Formula, Space group, Case, Theory, Remark, Result
LaCu2GeSi, I4mm, "As substituting for Si, 1 in 5", HISS, -, electronic DOS in a window of about ±0.4 eV centered on the Fermi energy 0.181 states/eV per atom
Y2Ir3Si5, C2/c, -, optB88-vdW, -, electronic DOS in a window of about ±0.4 eV centered on the Fermi energy 0.361 states/eV per atom
Ru2CuZn9, P4/mmm, "neutral Cu antisite on the Zn site (Cu_{Zn}) (site 3 of 4), 48-atom cell", v2-sregTM, -, electronic DOS in a window of about ±0.4 eV centered on the Fermi energy 0.409 states/eV per atom
V5S8, C2/m, -, r2SCAN, doubtful, electronic DOS in a window of about ±0.4 eV centered on the Fermi energy 0.422 states/eV per atom; spin polarization near EF 69.98 %
HfIrAl2, Cmcm, "Au substituting for Ir, 1 in 8", PBEsol, -, electronic DOS in a window of about ±0.4 eV centered on the Fermi energy 0.392 states/eV per atom
Ba3Ta2TiO9, P-3m1, "Cl substituting for O (next to 2 Ta), 1 in 27", HSE12s, -, electronic DOS in a window of about ±0.4 eV centered on the Fermi energy 0.224 states/eV per atom
SrFeCr2O8, P-3m1, -, PBEsol, -, electronic DOS in a window of about ±0.4 eV centered on the Fermi energy 0.265 states/eV per atom; spin polarization near EF -97.43 %; largest on-site spin moment 3.418 μ_B
CoNi2Cu5, Pm, -, r2SCAN+rVV10, -, electronic DOS in a window of about ±0.4 eV centered on the Fermi energy 0.646 states/eV per atom; spin polarization near EF -49.14 %; largest on-site spin moment 2.020 μ_B
Mo2CSi, P-6m2, -, r2SCAN+SOC, -, electronic DOS in a window of about ±0.4 eV centered on the Fermi energy 0.462 states/eV per atom
pyrite-type RuO2, -, "Pt-on-Ru substitution (Pt_{Ru}), 1 in 8", r2SCAN, -, electronic DOS in a window of about ±0.4 eV centered on the Fermi energy 0.472 states/eV per atom
CuMo15N16, P3m1, -, PBEsol, -, electronic DOS in a window of about ±0.4 eV centered on the Fermi energy 0.438 states/eV per atom
MoSi2-type Ti2Pd, I4/mmm, "Bi-on-Pd substitution (Bi_{Pd}), 1 in 9", vdW-DF2, -, electronic DOS in a window of about ±0.4 eV centered on the Fermi energy 0.940 states/eV per atom
La4Ge3, I-43d, -, HISS+SOC, doubtful, electronic DOS in a window of about ±0.4 eV centered on the Fermi energy 0.247 states/eV per atom
Mg3Au2In, Pmc21, -, TM, -, electronic DOS in a window of about ±0.4 eV centered on the Fermi energy 0.307 states/eV per atom
MoSn2, I4/mcm, "Al substituting for Sn, 1 in 16", r2SCAN, -, electronic DOS in a window of about ±0.4 eV centered on the Fermi energy 0.474 states/eV per atom
Ti2InN, P63/mmc, "Ru-on-Ti substitution (Ru_{Ti}), 1 in 16", optB88-vdW, -, electronic DOS in a window of about ±0.4 eV centered on the Fermi energy 0.563 states/eV per atom
MoIr3, P63/mmc, -, TPSS, -, electronic DOS in a window of about ±0.4 eV centered on the Fermi energy 0.637 states/eV per atom
Ti3GaO, Cmcm, "Nb-on-Ti substitution (Nb_{Ti}) (site 2 of 2), 1 in 18", PBEsol, -, electronic DOS in a window of about ±0.4 eV centered on the Fermi energy 0.659 states/eV per atom
Rb2LiCdF6, Fm-3m, -, PBEsol, doubtful, electronic DOS in a window of about ±0.4 eV centered on the Fermi energy 0.574 states/eV per atom
ZnIn5Te8, C2, -, LDA, -, electronic DOS in a window of about ±0.4 eV centered on the Fermi energy 0.385 states/eV per atom
LaAg4In8, C2/m, "Pt-on-Ag substitution (Pt_{Ag}) (site 2 of 2), 25% Pt", HSE03, -, electronic DOS in a window of about ±0.4 eV centered on the Fermi energy 0.289 states/eV per atom
CaNbSi2O7, C2, "neutral H in an interstitial position (H_{i}), 33-atom cell", rev-vdW-DF2, -, electronic DOS in a window of about ±0.4 eV centered on the Fermi energy 0.501 states/eV per atom
La2Au4GaSi3, P-4m2, -, r2SCAN, -, electronic DOS in a window of about ±0.4 eV centered on the Fermi energy 0.338 states/eV per atom
Zr5BSn3, P63/mcm, "neutral Sn vacancy, 36-atom cell", HISS, -, electronic DOS in a window of about ±0.4 eV centered on the Fermi energy 0.532 states/eV per atom
Rh4ZnGe2, P4/mmm, "neutral N in an interstitial position (N_{i}), 28-atom cell", HSE06, -, electronic DOS in a window of about ±0.4 eV centered on the Fermi energy 0.214 states/eV per atom
Sn2Ge13Si, Cm, "neutral Sn interstitial, 32-atom cell", HSE06, doubtful: a label or description may not fit the structure that was computed, electronic DOS in a window of about ±0.4 eV centered on the Fermi energy 0.054 states/eV per atom
Ga5N2As3, C2, "neutral O in an interstitial position (O_{i}), 30-atom cell", PBEsol, "doubtful: the average over energy may be far from the value at the Fermi level itself, and can even change the other way", electronic DOS in a window of about ±0.4 eV centered on the Fermi energy 0.028 states/eV per atom
CoNi3Ag2Al6, I4mm, -, PBEsol+SOC, -, electronic DOS in a window of about ±0.4 eV centered on the Fermi energy 0.426 states/eV per atom
Hf3V2Se10, P-1, "Bi-on-Se substitution (Bi_{Se}) (site 4 of 5), 1 in 20", r2SCAN+rVV10, -, electronic DOS in a window of about ±0.4 eV centered on the Fermi energy 0.372 states/eV per atom; spin polarization near EF 61.94 %; net spin magnetisation per cell 6.248 μ_B; largest on-site spin moment 1.797 μ_B
Co3Sn7, Im-3m, "neutral Sn vacancy defect (Vac_{Sn}) (7-fold site), 40-atom cell", LDA, -, electronic DOS in a window of about ±0.4 eV centered on the Fermi energy 0.481 states/eV per atom
Mg3Cu8In, Cm, "neutral Cu vacancy (site 6 of 6), 36-atom cell", HSE06, -, electronic DOS in a window of about ±0.4 eV centered on the Fermi energy 0.312 states/eV per atom
HfZr4CN4, I4mm, -, r2SCAN+SOC, doubtful, electronic DOS in a window of about ±0.4 eV centered on the Fermi energy 0.273 states/eV per atom